Calculated properties

PBEsol+U gives a cobalt substitutional on aluminum in Al1 N1 (F4̄3m, #216) (1/27 substitution) a net spin magnetisation per cell of 2 Bohr magnetons and a maximum local spin moment of 1.972 Bohr magnetons.
DFT-PBEsol predicts that a neutral phosphorus vacancy defect (site 4 of 6) in Al4 Ga1 In1 P6 (P3m1, #156) (supercell size: 48 atoms) (remark: doubtful: the moment doesn't fit the electron count, so bands are partly filled on this k-mesh) has a net spin magnetisation per cell of 0.778 Bohr magnetons and a maximum local spin moment of 0.063 Bohr magnetons.
HSEsol predicts that a neutral P vacancy (site 6 of 6) in In3GaAl2P6 (Pm) (24-atom cell) (remark: doubtful) has a net spin magnetisation per cell of 0.500 Bohr magnetons and a maximum local spin moment of 0.053 Bohr magnetons.
TASK predicts that a tellurium substitutional on magnesium in karrooite (MgTi₂O₅) (Cmcm, #63) (1/6 substitution) has a net spin magnetisation per cell of 2 Bohr magnetons and a maximum local spin moment of 0.253 Bohr magnetons.
DFT-r2SCAN gives a neutral rubidium vacancy defect in B1 C4 N4 Rb1 (I4₁/a, #88) (supercell size: 40 atoms) a net spin magnetisation per cell of 1 Bohr magnetons and a maximum local spin moment of 0.031 Bohr magnetons.
DFT-PBEsol predicts that a chromium substitutional on vanadium in O5 Sr1 V2 (Pmmn, #59) (1/8 substitution) (remark: doubtful: it relaxed to a cell whose proportions differ from the given one's by over 8%) has a net spin magnetisation per cell of 1 Bohr magnetons and a maximum local spin moment of 1.639 Bohr magnetons.
DFT-PBEsol predicts that Mn substituting for Zn (site 4 of 5) in CdZn5O6 (Pm) (1 in 10) (remark: doubtful: the moment doesn't fit the electron count, so bands are partly filled on this k-mesh) has a net spin magnetisation per cell of 4.889 Bohr magnetons and a maximum local spin moment of 3.817 Bohr magnetons.
DFT-r2SCAN gives a lead substitutional on gallium in Cr₂GaC MAX phase (P6₃/mmc, #194) (12.5% Pb-doped) (remark: doubtful) a net spin magnetisation per cell of 21.81 Bohr magnetons.
DFT-r2SCAN predicts that a bismuth substitutional on tellurium in Cd2 Mg2 S3 Te1 (R3m, #160) (1/4 substitution) (remark: doubtful: the moment doesn't fit the electron count, so bands are partly filled on this k-mesh) has a net spin magnetisation per cell of 0.778 Bohr magnetons and a maximum local spin moment of 0.261 Bohr magnetons.
DFT-PBEsol gives As substituting for S in In2S3 (R-3c) (1 in 18) (remark: doubtful: the moment doesn't fit the electron count, so bands are partly filled on this k-mesh) a net spin magnetisation per cell of 0.625 Bohr magnetons and a maximum local spin moment of 0.186 Bohr magnetons.
DFT-HSE06 predicts that a germanium substitutional on aluminum in L21 Co₂FeAl (1/8 substitution) has a net spin magnetisation per cell of 41.02 Bohr magnetons and a maximum local spin moment of 3.184 Bohr magnetons.
DFT-r2SCAN gives a vanadium substitutional on titanium (site 1 of 3) in C2 Hf1 N2 Ti3 (P4mm, #99) (1/12 substitution) (remark: doubtful) a net spin magnetisation per cell of 1.397 Bohr magnetons and a maximum local spin moment of 1.575 Bohr magnetons.